DFT results

Task: estimate the DFT-PBEsol result for KNaGdTaO5 (P4/nmm, no. 129).
Answer: formation energy -2.78 eV per atom

Task: estimate the MACE-MPA-0 (machine-learned potential) result for titanium niobium carbide (TiNb4C4) (I4/m, no. 87).
Answer: formation energy -0.67 eV per atom

Task: estimate the DFT-r2SCAN result for β-FeSi2.
Answer: formation energy -0.29 eV per atom
Experiment gives it a formation enthalpy of -18.6 kcal/mol, or -0.269 eV/atom (298 K).

Q: What does PET-OMat-S+D3(BJ) (machine-learned potential) give for Be2SnSiP4 (I-4)?
A: The formation energy is -0.30 eV per atom.

Q: What does BEEF-vdW give for intermetallic Pd3AuZn4 (P4/mmm, no. 123) (remark: doubtful: it includes the strain energy of another functional's geometry)?
A: The formation energy is -0.43 eV per atom.

Q: What does optPBE-vdW give for intermetallic Fe13Co2Pt (P4/mmm, no. 123) (remark: doubtful: it includes the strain energy of another functional's geometry)?
A: The formation energy is -0.04 eV per atom.

Task: estimate the DFT-r2SCAN result for intermetallic Ba2Zn2Al (C2/m, no. 12).
Answer: formation energy -0.20 eV per atom

Task: estimate the DFT-r2SCAN result for HfZr7C4N (R3m, no. 160).
Answer: formation energy -1.04 eV per atom